Q: What does r2SCAN+rVV10 give for HgLiO (C2/m)?
A: The theoretical Eg (direct) is 2.26 eV and the bandgap calculated with spin–orbit coupling (SOC) is 1.76 eV.

Q: What does r2SCAN give for AuCs2IF8 (Immm)?
A: The 2p orbital population per F atom (occupied states) is 5.6 and the F 2p-band center vs. VBM (occupied states) is -3.65 eV.